{"compound": "bare Rh(111)", "system": "HfCl4 adsorbed on a full inhibitor layer of (dimethylamino)trimethylsilane (bound by SiMe3(NMe2) → SiC5H14N* + ½ H2; 2.0 per nm²), less one molecule per cell,, 0.99 nm² cell", "method": "r2SCAN+rVV10", "remark": "r2SCAN+rVV10's magnetism here may be an artefact", "shortest distance from the molecule's Cl to the surface's Rh [Å]": 2.42, "shortest distance from the molecule's Hf to the surface's Rh [Å]": 2.49, "height of the precursor's Hf above the undisturbed layer's top heavy atom [Å]": -2.5, "net Bader charge of the adsorbed molecule [e]": -0.24}